Computed values

Calculations on rhombohedral MgSe₂Sr (R3m, No. 160) with MS2 yield an electron effective mass of 0.86 m_e. With rVV10, we obtain for rhombohedral BiCaIMg (R3̄m, No. 166) an electron effective mass of 0.36 m_e. Calculations on rhombohedral F₆IK (R3̄, No. 148) with r2SCAN+D3(BJ)-ATM yield an electron effective mass of 2.51 m_e. Calculations on monoclinic Br₅ClN₂Y₄ (Cm, No. 8) with r2SCAN yield an electron effective mass of 1.24 m_e. Calculations on orthorhombic PbS₂Zn (Pmn2₁, No. 31) with optPBE-vdW yield an electron effective mass of 0.47 m_e. With PBEsol, we obtain for rhombohedral PbPt₂SiTi₂ (R3m, No. 160) an electron effective mass of 1.04 m_e. With BEEF-vdW, we obtain for rhombohedral GeMg₂O₅Zn₂ (R3m, No. 160) an electron effective mass of 0.34 m_e. Calculations on rhombohedral Ca₂Se₄TeZn₃ (R3m, No. 160) with HLE17 yield an electron effective mass of 0.24 m_e. With r2SCAN, we obtain for CuNb3O8 (C2/c) an electron effective mass of 1.44 m_e. Calculations on rhombohedral AsBaISr (R3m, No. 160) with r2SCAN+SOC yield an electron effective mass of 0.45 m_e. With r2SCAN, we obtain for tetragonal BiF₄Na (P4/mmm, No. 123) an electron effective mass of 0.51 m_e. Calculations on Cs3RbAu2P2 (Pm) with PBEsol+D3(BJ) yield an electron effective mass of 0.29 m_e. Calculations on monoclinic Cd₂Cs₂OSe₂ (C2/m, No. 12) with PBEsol yield an electron effective mass of 0.21 m_e. With TM, we obtain for monoclinic MoS₂SnTe₂ (C2, No. 5) (remark: doubtful) an electron effective mass of 0.54 m_e. Calculations on orthorhombic Mg₂Pb₂SSeTe₂ (Amm2, No. 38) with HSE06 yield an electron effective mass of 0.17 m_e. Calculations on orthorhombic HfSe₄Sr₂ (Pbam, No. 55) with AM05 yield an electron effective mass of 0.49 m_e. Calculations on tetragonal B₂NP (P4̄m2, No. 115) (+0.8% biaxial strain in the (001) plane) with LAK yield an electron effective mass of 0.35 m_e. Calculations on AgCd2AlS4 (I-42m) with HSE06 yield an electron effective mass of 0.21 m_e. With r2SCAN, we obtain for monoclinic Ca₃PbSn₂Te₆ (C2/m, No. 12) an electron effective mass of 0.13 m_e. Calculations on monoclinic Ag₂GeHgS₂Se₂ (C2, No. 5) with MS1 (remark: doubtful: the gap is so narrow that the bands may be inverted) yield an electron effective mass of 0.06 m_e. Calculations on Be4SO3 (Amm2) with r2SCAN+rVV10 yield an electron effective mass of 0.50 m_e. Calculations on cubic F₅H₃Sr₄ (P4̄3m, No. 215) with r2SCAN yield an electron effective mass of 2.34 m_e. With r2SCAN, we obtain for ZnN6 (C2) (remark: doubtful) an electron effective mass of 1.44 m_e. With MS1, we obtain for rhombohedral Se₂Te₃Zn₅ (R3m, No. 160) an electron effective mass of 0.11 m_e. Calculations on hexagonal CaLiP (P6̄m2, No. 187) with LDA+SOC yield an electron effective mass of 0.63 m_e. Calculations on triclinic Li₂MgPbSSe₃ (P1, No. 1) with r2SCAN (remark: doubtful) yield an electron effective mass of 0.37 m_e. With BEEF-vdW, we obtain for InAlO3 (C2/m) an electron effective mass of 0.27 m_e. With r2SCAN, we obtain for tetragonal CdK₂O₄Ti (I4̄, No. 82) an electron effective mass of 0.69 m_e. With r2SCAN, we obtain for Sn3GeRuP4 (P1) (remark: doubtful) an electron effective mass of 0.23 m_e. With HSE06, we obtain for In2ZnZrN4 (Pm) an electron effective mass of 0.23 m_e. With SCAN+rVV10, we obtain for tetragonal Na₂SiTe₄Zn (I4̄, No. 82) an electron effective mass of 1.19 m_e. With PBEsol, we obtain for Al2AsSb (Pmm2) an electron effective mass of 0.22 m_e.